According to HSE, BaNi2SnSb (barium nickel tin antimonide) (P4/nmm) (remark: doubtful: it includes the strain energy of another functional's geometry) has a formation energy of -0.52 eV per atom.